KMgBiI6 in P312, +1% biaxial strain in the (0001) plane by PET-OMAD-S (machine-learned potential) -> energy relative to the unstrained cell 0.626 meV/atom, mean in-plane stress, positive in tension 0.248 GPa